crystal; space group; functional; result
trigonal Zr4CSb2P; P-3m1; DFT-r2SCAN; "real relative permittivity (n² − k²) at 633 nm 5.6; imaginary part of the dielectric function at 633 nm 18"
orthorhombic LiVO(PO4)·2H2O; Cmce; r2SCAN+U; mean V spin magnetic moment including the spin polarization it induces 1 Bohr magnetons